DFT results

| compound | case | functional | remark | activation energy from the adsorbed state [eV] | transition-state energy relative to the separated reactants [eV] |
|---|---|---|---|---|---|
| hydroxylated SiO2(101) in the α-cristobalite phase with 4.9 single (Q³) silanol sites per nm² | reaction BuSH → SBu* + H* (by S-H scission, opening one of the surface's Si-O bonds; BuSH = butanethiol), 1.63 nm² cell | optB88-vdW//r2SCAN+rVV10 | r2SCAN+rVV10 missed its lab check on barriers | 1.84 | 1.00 |